Relaxed structures from a DFT study of a P vacancy near the interface of pseudomorphic In0.5Ga0.5As on InP(001)

They can include metastable forms and reference structures, such as a clean host or a free molecule. Learned potentials proposed many of the starting structures, and made any amorphous part.

A periodic cell (As56Ga24In72P39, net moment 1 μB), relaxed in HSE06:
191
Lattice="11.8138 0 0 0 11.8138 0 0 0 35.5036" pbc="T T T"
As 4.365 1.565 0.733
As 10.269 1.56 0.73
As 1.519 4.34 0.735
As 7.424 4.34 0.729
As 4.362 7.467 0.731
As 10.268 7.469 0.734
As 1.512 10.247 0.727
As 7.425 10.247 0.735
In 5.898 0.002 2.182
In 11.805 0 2.18
Ga 2.945 2.953 2.214
Ga 8.851 2.953 2.209
In 5.898 5.907 2.18
In 11.805 5.908 2.181
Ga 2.941 8.859 2.208
Ga 8.851 8.86 2.214
As 1.591 1.459 3.666
As 7.499 1.459 3.667
As 4.305 4.444 3.667
As 10.21 4.443 3.665
As 1.591 7.366 3.666
As 7.498 7.365 3.667
As 4.302 10.35 3.663
As 10.211 10.351 3.666
In 5.905 2.954 5.126
In 11.812 2.954 5.126
In 5.904 8.861 5.125
In 11.812 8.861 5.127
Ga 2.951 11.812 5.15
Ga 8.859 -0.001 5.151
Ga 2.952 5.907 5.151
Ga 8.858 5.905 5.15
As 4.325 1.474 6.609
As 10.232 1.474 6.61
As 1.587 4.428 6.611
As 7.493 4.427 6.61
As 4.325 7.382 6.61
As 10.232 7.381 6.609
As 1.587 10.334 6.61
As 7.494 10.334 6.611
In 0.006 0 8.093
In 5.913 0.001 8.092
Ga 2.96 2.952 8.076
Ga 8.866 2.952 8.075
In 0.006 5.908 8.093
In 5.913 5.907 8.092
Ga 2.959 8.859 8.075
Ga 8.867 8.859 8.076
As 1.602 1.481 9.555
As 7.508 1.482 9.555
As 4.326 4.419 9.554
As 10.232 4.42 9.553
As 1.602 7.389 9.555
As 7.509 7.387 9.555
As 4.325 10.327 9.553
As 10.234 10.326 9.556
Ga 8.874 -0.001 11.019
In 0.013 2.954 11.035
In 5.922 2.954 11.039
Ga 2.967 5.905 11.018
Ga 8.874 5.904 11.02
In 0.018 8.861 11.042
In 5.921 8.861 11.035
Ga 2.967 11.812 11.02
As 4.341 1.458 12.499
As 10.246 1.46 12.498
As 1.601 4.442 12.497
As 7.51 4.442 12.504
As 4.341 7.365 12.497
As 10.247 7.364 12.498
As 7.508 10.349 12.497
As 1.608 10.35 12.506
Ga 2.972 2.951 13.941
Ga 8.883 2.95 13.949
Ga 2.985 8.858 13.95
Ga 8.882 8.86 13.941
In 0.019 0.002 14.003
In 0.021 5.904 14.003
In 5.928 5.909 14.004
In 5.928 11.811 14.003
As 1.621 1.507 15.443
As 7.531 1.498 15.446
As 4.329 4.398 15.438
As 10.245 4.394 15.449
As 1.621 7.412 15.439
As 7.531 7.415 15.442
As 10.238 10.304 15.439
As 4.35 10.297 15.454
In 5.93 2.951 16.938
Ga 2.977 5.905 16.878
Ga 8.89 5.91 16.879
In 0.03 8.865 16.944
Ga 2.977 11.805 16.874
Ga 8.887 11.805 16.89
In 0.032 2.952 16.962
In 5.966 8.867 16.975
As 4.397 1.37 18.359
As 10.314 1.36 18.383
As 1.568 4.532 18.387
As 7.476 4.52 18.36
As 4.394 7.293 18.363
As 10.306 7.298 18.373
As 1.562 10.435 18.373
As 7.522 10.419 18.426
In 2.98 2.928 19.926
In 8.89 2.944 19.914
In 2.982 8.863 19.929
In 0.027 5.932 19.988
In 5.941 5.913 19.955
In 8.982 8.873 20.014
In 0.03 11.796 20.013
In 5.922 11.805 19.979
P 1.509 1.476 21.447
P 7.42 1.478 21.415
P 4.478 4.392 21.391
P 10.359 4.414 21.409
P 1.499 7.432 21.444
P 7.407 7.415 21.412
P 4.427 10.335 21.436
P 10.527 10.262 21.579
In 2.992 5.894 22.826
In 5.94 2.944 22.892
In 0.046 2.976 22.881
In 8.883 5.918 22.864
In 5.903 8.856 22.882
In 8.887 11.759 22.853
In 2.896 11.738 23.005
In 0.298 8.886 23.221
P 4.438 1.492 24.341
P 10.319 1.5 24.311
P 1.483 4.471 24.347
P 7.375 4.472 24.343
P 4.373 7.421 24.327
P 7.371 10.349 24.349
P 10.347 7.378 24.358
In 2.596 8.967 25.438
In 2.968 2.984 25.778
In 8.81 2.968 25.822
In 5.859 5.945 25.806
In 11.781 5.901 25.847
In 8.834 8.84 25.784
In 5.851 11.797 25.818
In 11.631 0.187 25.988
P 4.247 10.277 27.109
P 1.464 7.425 27.229
P 1.5 1.506 27.291
P 7.349 1.46 27.279
P 4.417 4.446 27.286
P 10.303 4.415 27.299
P 7.35 7.397 27.28
P 10.313 10.308 27.291
In 2.927 5.944 28.722
In 5.783 8.874 28.655
In 2.951 11.766 28.727
In 8.816 0 28.77
In 5.885 2.954 28.752
In 11.785 2.965 28.78
In 8.823 5.912 28.758
In 0.007 8.837 28.759
P 4.395 1.469 30.203
P 10.309 1.473 30.232
P 1.469 4.443 30.214
P 7.362 4.421 30.23
P 4.394 7.403 30.216
P 10.305 7.393 30.221
P 1.46 10.332 30.229
P 7.309 10.309 30.173
In 2.931 2.95 31.703
In 8.837 2.954 31.724
In 5.879 5.915 31.674
In 11.789 5.91 31.682
In 2.931 8.863 31.724
In 8.808 8.863 31.69
In 5.881 11.812 31.671
In 11.793 11.808 31.692
P 7.355 1.449 33.17
P 1.453 1.458 33.173
P 4.413 4.449 33.164
P 10.325 4.45 33.176
P 1.449 7.362 33.177
P 7.353 7.363 33.171
P 10.303 10.35 33.16
P 4.418 10.36 33.177
In 5.888 2.955 34.625
In 11.799 2.954 34.633
In 5.889 8.862 34.633
In 11.785 8.861 34.624
In 2.938 0.003 34.68
In 2.936 5.904 34.676
In 8.842 5.91 34.676
In 8.84 11.812 34.676

A periodic cell (As56Ga24In72P39, charge -2, net moment 1 μB), relaxed in HSE06:
191
Lattice="11.8138 0 0 0 11.8138 0 0 0 35.5036" pbc="T T T"
As 4.374 1.566 0.727
As 10.281 1.566 0.727
As 1.528 4.343 0.728
As 7.435 4.342 0.727
As 4.372 7.472 0.728
As 10.278 7.473 0.728
As 1.527 10.249 0.726
As 7.435 10.249 0.728
In 0 0.003 2.168
In 5.905 0.002 2.169
Ga 2.952 2.954 2.202
Ga 8.858 2.954 2.201
In 5.905 5.908 2.168
In 11.811 5.909 2.168
Ga 2.948 8.86 2.201
Ga 8.857 8.861 2.203
As 1.597 1.461 3.664
As 7.503 1.461 3.664
As 4.309 4.447 3.663
As 10.215 4.447 3.663
As 1.595 7.367 3.664
As 7.502 7.367 3.664
As 4.307 10.353 3.662
As 10.217 10.355 3.663
Ga 2.953 0 5.147
Ga 8.861 0 5.146
In 0 2.955 5.122
In 5.907 2.954 5.122
Ga 2.953 5.907 5.147
Ga 8.86 5.907 5.147
In -0.001 8.862 5.122
In 5.906 8.862 5.121
As 4.324 1.477 6.609
As 10.23 1.477 6.609
As 1.585 4.43 6.61
As 7.492 4.429 6.609
As 4.323 7.384 6.609
As 10.23 7.384 6.609
As 1.585 10.336 6.609
As 7.492 10.337 6.61
In 0.001 0 8.095
In 5.908 0 8.095
Ga 2.955 2.954 8.078
Ga 8.862 2.953 8.078
In 0.002 5.907 8.095
In 5.908 5.908 8.094
Ga 2.955 8.861 8.078
Ga 8.863 8.861 8.079
As 1.593 1.486 9.555
As 7.501 1.485 9.556
As 4.319 4.421 9.556
As 10.225 4.421 9.556
As 1.595 7.391 9.556
As 7.501 7.391 9.556
As 4.317 10.329 9.557
As 10.226 10.328 9.558
Ga 2.954 0.002 11.027
Ga 8.863 0 11.028
In 0.002 2.953 11.047
In 5.911 2.954 11.048
Ga 2.957 5.907 11.028
Ga 8.864 5.907 11.027
In 0.007 8.86 11.049
In 5.911 8.861 11.047
As 4.326 1.46 12.501
As 10.233 1.459 12.504
As 1.588 4.446 12.502
As 7.496 4.447 12.505
As 4.327 7.367 12.503
As 10.234 7.366 12.502
As 1.59 10.356 12.506
As 7.495 10.354 12.503
Ga 2.957 2.952 13.957
Ga 8.865 2.952 13.961
In 0.004 5.905 14.021
In 5.912 5.908 14.021
Ga 2.967 8.867 13.96
Ga 8.868 8.862 13.958
In 5.908 11.812 14.02
In 11.811 11.808 14.024
As 1.607 1.497 15.443
As 7.505 1.506 15.449
As 4.312 4.399 15.447
As 1.597 7.43 15.439
As 7.512 7.418 15.447
As 10.226 4.393 15.453
As 4.331 10.297 15.462
As 10.209 10.306 15.46
Ga 2.957 5.926 16.886
Ga 8.871 5.914 16.898
Ga 2.957 11.802 16.904
Ga 8.839 11.808 16.923
In 0.008 2.934 16.97
In 5.905 2.947 16.969
In 0.009 8.87 16.977
In 5.949 8.869 16.999
As 1.548 4.531 18.347
As 4.381 1.36 18.383
As 10.278 1.359 18.386
As 7.453 4.525 18.369
As 4.375 7.304 18.376
As 10.269 7.307 18.385
As 1.546 10.435 18.396
As 7.463 10.435 18.46
In 8.852 2.935 19.944
In 2.96 2.958 19.924
In -0.001 5.899 19.972
In 5.923 5.923 19.983
In 2.979 8.874 19.988
In 11.808 11.801 20.04
In 8.952 8.898 20.051
In 5.838 11.773 20.083
P 7.404 1.456 21.439
P 1.444 1.561 21.39
P 4.481 4.379 21.402
P 10.303 4.44 21.408
P 1.501 7.352 21.39
P 7.357 7.446 21.435
P 10.527 10.239 21.591
P 4.278 10.395 21.569
In 2.991 5.88 22.849
In 5.917 2.913 22.93
In 11.779 2.981 22.891
In 8.85 5.948 22.895
In 5.841 8.895 22.922
In 8.934 11.781 22.895
In 0.441 8.867 23.212
In 2.513 11.785 23.173
P 4.374 1.459 24.321
P 1.48 4.442 24.35
P 10.376 7.395 24.323
P 10.407 1.432 24.379
P 7.387 4.439 24.357
P 4.352 7.416 24.369
P 7.386 10.346 24.355
In 2.467 8.883 25.526
In 0.471 11.772 25.544
In 8.862 2.901 25.799
In 2.992 2.981 25.822
In 11.766 5.881 25.823
In 5.898 5.958 25.798
In 8.934 8.894 25.798
In 5.824 11.786 25.794
P 4.243 10.254 27.116
P 10.499 10.426 27.135
P 7.355 1.435 27.262
P 1.507 1.541 27.314
P 10.295 4.403 27.297
P 4.462 4.463 27.297
P 1.429 7.329 27.315
P 7.396 7.43 27.26
In 5.819 8.897 28.634
In 8.923 11.781 28.648
In 5.917 2.941 28.733
In 8.836 5.925 28.734
In 11.786 8.88 28.695
In 2.964 11.8 28.691
In 11.804 2.961 28.755
In 2.95 5.905 28.755
P 7.374 10.33 30.139
P 4.425 1.469 30.211
P 10.318 1.469 30.213
P 1.475 4.427 30.248
P 7.382 4.425 30.226
P 4.425 7.41 30.212
P 10.319 7.408 30.213
P 1.476 10.333 30.203
In 5.929 11.809 31.633
In 2.949 2.936 31.697
In 8.86 2.949 31.695
In 5.896 5.917 31.657
In 11.806 5.929 31.663
In 2.945 8.874 31.688
In 8.821 8.869 31.665
In 11.81 11.806 31.653
P 1.463 1.446 33.174
P 7.375 1.453 33.169
P 4.429 4.45 33.165
P 10.34 4.456 33.167
P 1.468 7.376 33.174
P 7.369 7.367 33.169
P 4.445 10.365 33.158
P 10.321 10.354 33.154
In 5.903 2.955 34.61
In 11.811 2.956 34.612
In 5.899 8.864 34.613
In 11.799 8.869 34.609
In 8.859 0 34.659
In 2.948 5.908 34.657
In 8.855 5.91 34.657
In 2.958 11.809 34.657

A periodic cell (As112Ga48In144P79, charge +3), relaxed in HSE06:
383
Lattice="11.8138 11.8138 0 -11.8138 11.8138 0 0 0 35.5036" pbc="T T T"
As -1.536 1.569 0.755
As 1.532 4.337 0.757
As -7.442 7.475 0.755
As -1.537 7.474 0.756
As 4.371 7.475 0.757
As -4.375 10.244 0.757
As 1.534 10.245 0.759
As 7.443 10.247 0.757
As -7.443 13.382 0.754
As -1.536 13.382 0.757
As 4.372 13.383 0.756
As -4.373 16.152 0.757
As 1.536 16.154 0.757
As 7.441 16.153 0.758
As -1.536 19.289 0.755
As 1.534 22.059 0.759
In -0.002 0.001 2.192
Ga -2.954 2.954 2.242
Ga 2.953 2.953 2.242
In -5.908 5.908 2.193
In -0.001 5.907 2.193
In 5.906 5.907 2.194
Ga -8.861 8.86 2.242
Ga -2.954 8.86 2.242
Ga 2.954 8.86 2.244
Ga 8.861 8.86 2.242
In -5.909 11.814 2.192
In -0.001 11.815 2.195
In 5.907 11.814 2.193
Ga -2.954 14.768 2.243
Ga 2.953 14.768 2.243
In -0.001 17.722 2.192
As -1.598 4.454 3.679
As 4.308 4.453 3.678
As -4.31 7.361 3.679
As 1.597 7.36 3.679
As -7.505 10.36 3.678
As -1.598 10.36 3.679
As 4.309 10.361 3.679
As 10.216 10.361 3.678
As -10.217 13.267 3.678
As -4.31 13.267 3.678
As 1.597 13.268 3.679
As 7.504 13.268 3.679
As -1.598 16.268 3.679
As 4.309 16.268 3.679
As -4.31 19.175 3.679
As 1.597 19.174 3.678
In 0 2.954 5.123
In -5.907 8.861 5.123
In -0.001 8.861 5.124
In 5.907 8.861 5.124
In -5.908 14.767 5.123
In -0.001 14.768 5.124
In 5.907 14.768 5.124
In 0 20.675 5.123
Ga -2.954 5.907 5.166
Ga 2.953 5.907 5.166
Ga -8.861 11.814 5.165
Ga -2.954 11.814 5.166
Ga 2.953 11.815 5.166
Ga 8.86 11.814 5.166
Ga -2.954 17.721 5.166
Ga 2.953 17.721 5.166
As -4.323 4.423 6.611
As 1.584 4.422 6.61
As -1.585 7.392 6.61
As 4.322 7.392 6.61
As -10.23 10.329 6.61
As -4.323 10.329 6.61
As 1.584 10.33 6.61
As 7.491 10.33 6.61
As -7.492 13.299 6.61
As -1.585 13.299 6.61
As 4.322 13.3 6.611
As 10.229 13.299 6.61
As -4.323 16.236 6.61
As 1.584 16.237 6.61
As -1.585 19.206 6.61
As 4.322 19.206 6.61
In 0 0 8.074
Ga -2.953 2.954 8.075
Ga 2.953 2.954 8.075
In -5.907 5.908 8.074
In 0 5.907 8.074
In 5.907 5.907 8.074
Ga -8.861 8.861 8.075
Ga -2.954 8.861 8.075
Ga 2.953 8.861 8.075
Ga 8.86 8.861 8.075
In -5.907 11.814 8.074
In 0 11.815 8.074
In 5.907 11.815 8.074
Ga -2.954 14.768 8.075
Ga 2.953 14.769 8.075
In 0 17.722 8.074
As -1.591 4.431 9.543
As 4.315 4.431 9.542
As -4.316 7.384 9.543
As 1.592 7.383 9.543
As -7.499 10.339 9.542
As -1.592 10.339 9.542
As 4.315 10.339 9.543
As 10.222 10.338 9.543
As -10.222 13.29 9.543
As -4.316 13.29 9.543
As 1.591 13.291 9.543
As 7.499 13.29 9.543
As -1.593 16.246 9.543
As 4.315 16.246 9.543
As -4.315 19.197 9.542
As 1.591 19.198 9.543
In 0 2.953 11.003
Ga -2.954 5.908 11.003
Ga 2.953 5.907 11.004
In -5.908 8.861 11.003
In -0.001 8.861 11.001
In 5.907 8.861 11.002
Ga -8.86 11.815 11.004
Ga -2.954 11.815 11.004
Ga 2.954 11.816 11.003
Ga 8.862 11.815 11.004
In -5.908 14.767 11.003
In -0.001 14.769 11.002
In 5.908 14.769 11.002
Ga -2.954 17.722 11.005
Ga 2.954 17.724 11.004
In -0.001 20.674 11.004
As -4.322 4.439 12.475
As 1.586 4.436 12.474
As -1.584 7.378 12.475
As 4.323 7.377 12.475
As -10.23 10.345 12.474
As -4.325 10.346 12.475
As 1.584 10.345 12.473
As 7.493 10.343 12.474
As -7.491 13.285 12.477
As -1.586 13.286 12.475
As 4.323 13.286 12.475
As 10.23 13.284 12.477
As -4.323 16.251 12.474
As 1.583 16.254 12.474
As -1.585 19.191 12.477
As 4.322 19.192 12.477
Ga -2.953 2.956 13.914
Ga 2.953 2.953 13.917
In -0.001 5.903 13.95
Ga -8.862 8.863 13.914
Ga -2.958 8.86 13.911
Ga 2.953 8.862 13.91
Ga 8.861 8.862 13.917
In 5.913 11.817 13.95
Ga -2.955 14.769 13.915
Ga 2.956 14.774 13.91
In 0.002 0 13.955
In -5.906 5.909 13.954
In 5.907 5.906 13.954
In -5.908 11.814 13.957
In 0.001 11.815 13.95
In 0 17.723 13.957
As -1.597 4.409 15.409
As 4.312 4.407 15.41
As -4.309 7.408 15.409
As 1.599 7.403 15.402
As -7.508 10.318 15.408
As -1.602 10.319 15.402
As 4.315 10.316 15.402
As 10.22 10.314 15.409
As -10.214 13.311 15.409
As -4.312 13.317 15.41
As 1.597 13.32 15.402
As 7.506 13.315 15.408
As -1.602 16.225 15.409
As 4.31 16.224 15.408
As -4.307 19.216 15.409
As 1.595 19.225 15.408
Ga -2.958 5.904 16.839
Ga 2.954 5.907 16.835
Ga -8.863 11.813 16.847
Ga -2.956 11.816 16.836
Ga 2.968 11.83 16.818
Ga 8.871 11.821 16.836
Ga -2.953 17.722 16.85
Ga 2.959 17.733 16.835
In -0.006 2.944 16.885
In -0.013 8.848 16.867
In -5.918 8.855 16.884
In 5.907 8.857 16.881
In -5.908 14.767 16.897
In -0.004 14.769 16.882
In 5.913 14.775 16.885
In 0 20.676 16.895
As -4.371 4.524 18.337
As 1.55 4.503 18.322
As -1.535 7.293 18.336
As 4.38 7.284 18.334
As -10.28 10.429 18.335
As -4.394 10.444 18.322
As 1.535 10.431 18.292
As 7.463 10.41 18.317
As -7.442 13.2 18.337
As -1.545 13.209 18.333
As 4.374 13.203 18.335
As 10.281 13.198 18.34
As -4.373 16.335 18.341
As 1.515 16.359 18.317
As -1.536 19.107 18.338
As 4.369 19.109 18.339
In -3.003 8.852 19.842
In 2.945 8.875 19.823
In 2.967 14.824 19.834
In -2.952 2.955 19.879
In -5.907 5.91 19.927
In -0.008 5.861 19.894
In -8.865 8.865 19.885
In -11.81 11.81 19.932
In -5.922 11.813 19.939
In 0.013 11.807 19.873
In 5.959 11.826 19.886
In -8.862 14.754 19.892
In -2.958 14.772 19.892
In -5.904 17.717 19.939
In -0.001 17.735 19.94
In -2.941 20.675 19.893
P 1.471 1.491 21.396
P -1.471 4.407 21.402
P -4.438 7.407 21.401
P 1.515 7.38 21.369
P 7.379 7.404 21.394
P -7.386 10.317 21.396
P 4.47 10.28 21.363
P -1.503 10.361 21.364
P -4.441 13.314 21.394
P 7.382 13.313 21.4
P 1.433 13.352 21.358
P -7.377 16.22 21.394
P -1.473 16.226 21.394
P 4.436 16.227 21.399
P 1.469 19.226 21.396
P -1.464 22.129 21.396
In 3.289 12.152 22.502
In -0.339 8.524 22.558
In -2.997 5.865 22.842
In 8.884 11.822 22.842
In 2.961 17.745 22.841
In -0.008 2.929 22.881
In 2.941 5.847 22.868
In -5.932 8.853 22.88
In 5.965 8.875 22.904
In -8.868 11.807 22.856
In -3.015 11.803 22.867
In -5.922 14.754 22.89
In 0.013 14.827 22.904
In 5.941 14.803 22.879
In -2.942 17.734 22.852
In 0.005 20.68 22.893
P 4.455 7.348 24.315
P -1.51 13.313 24.313
P -4.426 16.25 24.325
P -4.429 4.435 24.383
P 1.482 4.401 24.353
P -1.518 7.341 24.396
P -10.333 10.344 24.354
P -4.462 10.345 24.353
P 7.426 10.345 24.352
P -7.395 13.278 24.351
P 4.446 13.306 24.387
P 10.335 13.279 24.357
P 1.482 16.289 24.352
P -1.479 19.194 24.35
P 4.42 19.194 24.357
In 0.01 5.843 25.821
In -8.867 8.866 25.832
In -3.018 8.871 25.821
In -11.809 11.808 25.833
In -5.932 11.82 25.846
In 5.965 11.802 25.817
In -8.855 14.742 25.845
In -2.992 14.806 25.846
In 2.941 14.826 25.816
In 8.871 14.753 25.837
In -5.868 17.682 25.847
In -0.007 17.745 25.845
In 5.891 17.733 25.837
In -2.93 20.668 25.845
In 3.29 8.518 26.176
In -0.341 12.149 26.174
P -1.479 4.425 27.312
P 1.433 7.347 27.341
P -4.438 7.381 27.313
P 7.386 7.384 27.305
P -7.391 10.336 27.309
P -1.511 10.294 27.339
P 4.463 10.376 27.337
P -10.341 13.283 27.309
P -4.435 13.289 27.304
P 1.515 13.321 27.336
P 7.383 13.29 27.311
P -7.384 16.24 27.304
P -1.475 16.247 27.304
P 4.43 16.245 27.311
P 1.476 19.204 27.309
P -1.469 22.152 27.309
In 0 2.939 28.789
In -2.958 5.904 28.79
In 2.964 5.855 28.839
In 5.955 8.849 28.836
In -5.922 8.861 28.789
In -8.865 11.81 28.795
In -3.004 11.824 28.837
In 8.871 11.812 28.789
In -5.909 14.765 28.799
In -0.011 14.814 28.835
In 5.908 14.769 28.788
In -2.952 17.722 28.8
In 2.95 17.733 28.789
In 0.003 20.678 28.794
In 0.009 8.869 28.851
In 2.943 11.803 28.851
P -1.484 1.483 30.257
P 1.467 4.404 30.274
P -7.391 7.39 30.258
P -1.489 7.385 30.261
P 4.425 7.39 30.257
P -4.444 10.316 30.273
P 1.481 10.329 30.294
P 7.404 10.342 30.273
P -7.392 13.296 30.255
P -1.483 13.298 30.256
P 4.428 13.302 30.26
P -4.425 16.236 30.255
P 7.387 16.236 30.253
P 1.494 16.253 30.272
P -1.481 19.207 30.255
P 1.481 22.143 30.26
In 0 -0.002 31.72
In -5.908 5.907 31.718
In -0.004 5.905 31.732
In -5.919 11.818 31.731
In -0.014 11.826 31.746
In 5.907 11.816 31.732
In -5.902 17.715 31.727
In -0.006 17.731 31.731
In -2.955 2.953 31.756
In 2.966 8.847 31.785
In -8.863 8.861 31.758
In -2.956 8.858 31.77
In -8.856 14.756 31.77
In -2.959 14.772 31.765
In 2.955 14.769 31.77
In -2.944 20.669 31.769
P -1.476 4.449 33.206
P 4.435 4.451 33.206
P -4.439 7.358 33.206
P 1.469 7.358 33.212
P -7.382 10.356 33.208
P -1.476 10.357 33.212
P 4.439 10.359 33.212
P 10.345 10.36 33.208
P -10.346 13.265 33.208
P -4.437 13.269 33.205
P 1.472 13.272 33.212
P 7.378 13.273 33.206
P -1.472 16.265 33.206
P 4.439 16.267 33.206
P -4.436 19.176 33.206
P 1.472 19.179 33.208
In -0.001 2.953 34.664
In -2.956 5.906 34.714
In 2.955 5.902 34.718
In -5.908 8.86 34.664
In 0 8.861 34.671
In 5.911 8.858 34.67
In -8.863 11.812 34.714
In -2.959 11.815 34.718
In 2.952 11.813 34.719
In 8.86 11.814 34.712
In -5.907 14.768 34.666
In -0.002 14.772 34.67
In 5.907 14.769 34.666
In -2.955 17.72 34.714
In 2.953 17.721 34.712
In 0.001 20.675 34.666
